tetragonal TiPbO3 (P4mm, tetragonal) (at a pressure of 4 GPa) was studied in DFT-PBE, where its softest optical mode frequency at q = 0 (negative if unstable) equals 88.81 1/cm, its direction-averaged optical dielectric constant equals 7.136, its mean long-wavelength refractive index equals 2.671 and its double refraction (n_e − n_o) equals -0.110. In experiments on TiPbO3 (P4mm) at ambient pressure, the electronic permittivity is 6.25. In experiments on TiPbO3 (tetragonal, P4mm) at ambient pressure, the refractive index is 2.75 (at 589 nm). Within DFT-PBE, Co2RhPt (R-3m, rhombohedral) is found to have a density ρ of 13.03 g/cm³, a mean NN distance of 2.623 Å, an a-axis length of 2.674 Å, a c of 25.68 Å and an average nearest-neighbor distance at the 12-coordinate Pt site of 2.672 Å. Within SevenNet-l3i5 (machine-learned potential), ordered Mg0.5Cd0.5Te (P-4m2, tetragonal) (+2.4% strain along the [001] axis, no transverse cell relaxation) is found to have a softest optical mode frequency at q = 0 (negative if unstable) of 39.33 1/cm. ordered Ge0.3Si0.7 (R3m, rhombohedral) was studied in GFN1-xTB (tight binding), where its K_0 equals 81 GPa. AuAgBa2As2 (P-6m2, hexagonal) was studied in MACE-MPA-0 (machine-learned potential), where its K_0 equals 48 GPa. ordered Hf0.5Ti0.5Si0.5Ge0.5 (Pmm2, orthorhombic) (at a pressure of 4 GPa) was studied in DFT-PBEsol, where its mean density of states in a window of roughly ±0.2 eV centred on E_F equals 0.524 states/eV per atom. MoSeTe (P-6m2) was studied in DFT (LDA), where its formation energy from the elements equals -0.50 eV/atom. Nb2TaP3 (P-3m1, trigonal) was studied in PET-OMAD-S (machine-learned potential), where its volume equals 15.9 Å³/atom. Mo3InTe3 (P63/m) (-1.5% biaxial strain in the (0001) plane) was studied in DFT-r2SCAN, where its a-axis length equals 9.473 Å, its c equals 4.608 Å, its density ρ equals 7.285 g/cm³, its mean NN distance equals 2.838 Å, its shortest center-to-vertex distance in the Mo coordination polyhedron equals 2.631 Å and its maximum distance from Mo to its first-shell neighbors equals 2.886 Å. Experiment gives unstrained Mo3InTe3 (P63/m) a = 9.38, c = 4.58 Å. GeSb2Se4 (R3m, rhombohedral) was studied in rVV10, where its formation energy from the elements equals -0.25 eV/atom. Within PBE+D3(BJ), Mo3TaSe8 (Imm2, orthorhombic) ((010) biaxial strain, ε = +1%) (remark: doubtful) is found to have a mean density of states in a window of roughly ±0.4 eV centred on E_F of 0.264 states/eV per atom. CrAgS2 (R3m, rhombohedral) ((0001) biaxial strain, ε = +1%) was studied in PET-OMat-S (machine-learned potential), where its softest optical mode frequency at q = 0 (negative if unstable) equals 28.06 1/cm.